We ran transition-state theory on optB88-vdW//r2SCAN+rVV10 on the reaction [C2F3O2]* + HfCp(NMe2)3 → NMe2* + [C2F3O2]Hf(C5H5)(NMe2)2 (HfCp(NMe2)3 = (cyclopentadienyl)tris(dimethylamido)hafnium) at a full inhibitor layer of CF3COOH (bound by CF3COOH + OH* → C2O2F3* + H2O; 3.4 per nm²), less one molecule per cell, on amorphous SiO2 surface with an OH density of 4.1 nm⁻² (A = 1.45 nm², P = 10 Pa) (remark: not checked against measurements; one patch of a glass that a learned potential made; the slab has a lower form; with estimated vibrations) and found that its log10 of the net rate per site in s⁻¹, ignoring competing reactions (150 °C) is -10.0, its log10 of the net rate per site in s⁻¹, ignoring competing reactions (250 °C) is -8.8 and its log10 of the net rate per site in s⁻¹, ignoring competing reactions (350 °C) is -8.0.

When the reaction [C4H9S]* + SiH3(NiPr2) → NiPr2* + [C4H9S]SiH3 (SiH3(NiPr2) = (diisopropylamino)silane) at a full inhibitor layer of butanethiol (bound by BuSH → C4H9S* + ½ H2; 6.1 per nm²), less one molecule per cell, on bare W(110) slab (A = 1.48 nm², P = 10 Pa) is calculated with transition-state theory on rev-vdW-DF2//r2SCAN+rVV10 (remark: not checked against measurements; from a constrained structure, not a true saddle; the final products' energy is unknown; the reference layer relaxed to a lower form; with estimated vibrations), the log10 of the net rate per site in s⁻¹, ignoring competing reactions (150 °C) is -33.6, the log10 of the net rate per site in s⁻¹, ignoring competing reactions (250 °C) is -27.5 and the log10 of the net rate per site in s⁻¹, ignoring competing reactions (350 °C) is -23.3.

We ran HSE06-D3(BJ)//r2SCAN+rVV10 on the reaction [C5H7O2]* + HfCpCl3 → Cl* + [C5H7O2]Hf(C5H5)Cl2* (HfCpCl3 = trichloro(cyclopentadienyl)hafnium) at a full inhibitor layer of acetylacetone (enol) (bound by Hacac + OH* → C5H7O2* + H2O; 3.3 per nm²), less one molecule per cell, on amorphous HfO2 with 6.7 OH per nm² (1.19 nm² cell) (remark: not checked against measurements; a higher saddle may lie on the way; an unconfirmed saddle; one patch of a glass that a learned potential made) and found that its transition-state energy (relative to the separated reactants) is 0.40 eV and its activation barrier (from the adsorbed state) is 1.05 eV.

When bis(ethylcyclopentadienyl)ruthenium adsorbed on a full inhibitor layer of 1,3-diisopropylimidazol-2-ylidene (bound by IiPr → C9H15N2* + ½ H2; 1.9 per nm²), less one molecule per cell, on bare Ru(0001) slab (A = 1.57 nm², P = 10 Pa) is calculated with transition-state theory on r2SCAN+rVV10 (remark: not checked against measurements; with estimated vibrations), the log10 of the equilibrium fractional coverage by the intact molecule, ignoring reactions (250 °C) is -4.1.

We ran r2SCAN+rVV10 on the reaction Ru(CO)3(dmbd·H)* + H2 → RuH(CO)3* + dmbd·H2 on amorphous WO3 with 4.1 OH per nm² (a model of tungsten's native oxide), carrying the product of O-H* + Ru(dmbd)(CO)3 → O-Ru(CO)3(dmbd·H)* (1.46 nm² cell) (remark: not checked against measurements; one patch of a glass that a learned potential made) and found that its reaction energy (from the separated reactants to the separated products) is -0.02 eV.

We ran rev-vdW-DF2//r2SCAN+rVV10 on the reaction C4H7O2* → C3H7* + CO2 at a full inhibitor layer of butanoic acid (bound by nPrCOOH → C4H7O2* + ½ H2; 6.1 per nm²) on bare Cu(111) slab (surface cell area 1.48 nm²) (remark: r2SCAN+rVV10 missed its lab check on layers' densities and losses; the gaseous product is hardly bound there) and found that its reaction energy (to the adsorbed products) is 2.34 eV.

When the reaction Si2Cl6 → Si(SiCl3)Cl2* + Cl* at a full inhibitor layer of aniline (bound by aniline → C6H6N* + ½ H2; 4.5 per nm²) on clean TiN(100) (A = 1.78 nm², P = 10 Pa) is calculated with transition-state theory on optB88-vdW//r2SCAN+rVV10 (remark: not checked against measurements; from a constrained structure, not a true saddle; its electronic state is in doubt; the product can fall back, so it assumes a further step that takes 1 s; the top may be a constrained point on the way into the layer; with estimated vibrations), the log10 of the net rate per site in s⁻¹, ignoring competing reactions (250 °C) is -22.2, the log10 of the net rate per site in s⁻¹, ignoring competing reactions (400 °C) is -20.3 and the log10 of the net rate per site in s⁻¹, ignoring competing reactions (550 °C) is -19.1.

We ran transition-state theory on ωB97M-V//r2SCAN+rVV10 on the reaction C2H5O* + H2 → EtOH + H* at a full inhibitor layer of ethanol (bound by EtOH + OH* → C2H5O* + H2O; 3.4 per nm²) on a-MoO3 with 4.1 OH/nm² (Mo native oxide model) (A = 1.46 nm², P = 10 Pa) (remark: r2SCAN+rVV10 missed its lab check on layers' densities and losses; one patch of a glass that a learned potential made) and found that its Arrhenius activation energy of the reaction from the adsorbed state (250 °C) is 1.74 eV, its log10 of the rate constant of the reaction from the adsorbed state in s⁻¹ (250 °C) is -5.9, its log10 of the reverse rate constant in s⁻¹ (250 °C) is 12.1 and its log10 of the reaction probability per collision (250 °C) is -18.9.

When the reaction MoH2(PhEt)* + H2 → MoH2(H2)* + PhEt on Si(100)-(2×1), with one H on each dimer atom, carrying the product of Mo(PhEt)2 → Mo(PhEt)* + PhEt (with further changes of bonds) (1.18 nm² cell) is calculated with optB88-vdW//r2SCAN+rVV10 (remark: not checked against measurements; a structure isn't fully relaxed; the precursor's own reaction is doubtful), the reaction energy (from the separated reactants to the separated products) is 2.85 eV.

We ran HSE06-D3(BJ)//r2SCAN+rVV10 on the reaction MoCl5 → MoCl4* + Cl* at a full inhibitor layer of butylphosphonic acid (bound by BuPO3H2 → PC4H10O3* + H*; 2.8 per nm²), less one molecule per cell, on wurtzite CoO(0001) with 5.7 bridging OH per nm² (a model of cobalt's native oxide) (1.40 nm² cell) (remark: not checked against measurements; a surface atom is drawn up, over an unknown barrier; in the adsorbed product the ligand only bridges to the surface) and found that its reaction energy (from the separated reactants to the adsorbed products) is -2.96 eV.